Simulation summary

* SnBa3N in #194: r²SCAN shear modulus 7 GPa, Young's modulus 20 GPa